Computed values

r²SCAN run on InGaZnO4 with an amorphous structure, O atom (bonded to 1 In and 3 Zn; 3.22 Å from the defect) at interstitial H (charge +1; as a hydroxyl; nearest metals Ga at 2.5 Å, Zn at 2.5 Å, Zn at 2.7 Å, Ga at 2.7 Å and Ga at 2.8 Å) (remark: such values missed their lab check; a learned potential made the glass; includes a lasting rearrangement of the glass) finished: NQCC C_Q for ¹⁷O = -2.70 MHz, asymmetry ηQ of the quadrupole coupling tensor = 0.58
HSE06 on r2SCAN geometries run on amorphous In-Ga-Zn oxide (In:Ga:Zn = 3:1:1), O atom (bonded to 3 In and 1 Zn at 1.96 to 2.26 Å), defect-free, quenched sample 1 (remark: such values missed their lab check; a learned potential made the glass) finished: NQCC C_Q for ¹⁷O = -2.41 MHz
LAK on r2SCAN geometries run on amorphous mixed oxide of indium, gallium and zinc in the atomic proportions 5:1:6, O atom (bonded to 2 In, 1 Ga and 1 Zn; 2.90 Å from the defect) at an O vacancy holding two H (charge 0; as two H on metals; the missing O was bonded to 3 In; nearest metals In at 2.0 Å, In at 2.4 Å, In at 2.5 Å, In at 2.6 Å and In at 3.1 Å) (remark: such values missed their lab check; a learned potential made the glass; includes a lasting rearrangement of the glass; the sign means little, as η is near 1) finished: NQCC C_Q for ¹⁷O = -1.54 MHz
r²SCAN run on amorphous oxide of In and Ga in the atomic ratio 2:1, O atom (bonded to 3 In and 1 Ga; 2.94 Å from the defect) at an O vacancy holding one H (charge -1; as H on metal; the missing O was bonded to 3 In and 1 Ga; nearest metals In at 1.7 Å, Ga at 2.2 Å, In at 2.2 Å, Ga at 2.5 Å and Ga at 3.5 Å) (remark: such values missed their lab check; a learned potential made the glass; metals trap two of the electrons, and in HSE06 such forms are almost never as stable as charge +1) finished: NQCC C_Q for ¹⁷O = 2.88 MHz, asymmetry ηQ of the quadrupole coupling tensor = 0.20
r²SCAN run on amorphous oxide of In and Ga in the atomic ratio 1:5, O atom (bonded to 1 In and 2 Ga; to 3 Ga without the defect; 4.00 Å from the defect) at interstitial H (charge -1; as a hydroxyl; nearest metals Ga at 2.5 Å, Ga at 2.5 Å, Ga at 2.7 Å, Ga at 3.0 Å and Ga at 3.1 Å) (remark: such values missed their lab check; a learned potential made the glass; metals trap two of the electrons, and in HSE06 such forms are almost never as stable as charge +1; includes a lasting rearrangement of the glass) finished: NQCC C_Q for ¹⁷O = -4.21 MHz, asymmetry ηQ of the quadrupole coupling tensor = 0.38
r2SCAN with semicore states run on amorphous mixed oxide of indium, gallium and zinc in the atomic proportions 1:3:6, O atom (bonded to 1 Ga and 3 Zn at 1.87 to 2.08 Å), pristine, quenched model 2 (remark: such values missed their lab check; a learned potential made the glass) finished: NQCC C_Q for ¹⁷O = 2.06 MHz
r²SCAN run on amorphous mixed oxide of indium, gallium and zinc in the atomic proportions 1:2:1, O atom (neighbours Ga at 1.92 Å (which has 4 O), Zn at 1.99 Å (4 O), Ga at 2.06 Å (3 O), In at 2.39 Å (6 O); 3.6 Å from the defect) at an O vacancy (charge 0; the missing O was bonded to 3 Ga; nearest metals Ga at 1.6 Å, Ga at 1.8 Å, Ga at 2.4 Å, Zn at 2.7 Å and Ga at 3.5 Å) (remark: such values missed their lab check; a learned potential made the glass) finished: NQCC C_Q for ¹⁷O = -2.66 MHz, asymmetry ηQ of the quadrupole coupling tensor = 0.14
HSE06 on r2SCAN geometries run on amorphous mixed oxide of indium, gallium and zinc in the atomic proportions 5:1:3, O atom (bonded to 3 In and 1 Zn at 2.00 to 2.19 Å), pristine, quenched model 1 (remark: such values missed their lab check; a learned potential made the glass) finished: NQCC C_Q for ¹⁷O = -0.99 MHz